DFT (PBE) predicts that lanthanum nickel zinc silicide (La$_{2}$Ni$_{3}$Zn$_{3}$Si$_{3}$) in P$\bar{6}$2m, #189 has a largest spin moment on one atom of 0.000 μB. DFT (PBEsol) predicts that cadmium manganese telluride (CdMnTe$_{2}$) in Cm, #8 has a largest spin moment on one atom of 4.116 μB.